{"compound": "BaCaSeTe", "space_group": "P2/m", "system": "Pm ordered phase, 67% dissimilar pairs", "method": "PET-OMAD-S+D3(BJ) (machine-learned potential)", "total-energy difference E − E(ordered R3m) [meV atom⁻¹]": 27.49}
{"compound": "HgZnSe₂", "space_group": "Ima2", "method": "SCAN0", "remark": "doubtful: it includes the strain energy of another functional's geometry", "total-energy difference E − E(ordered R3m) [meV atom⁻¹]": -7.149}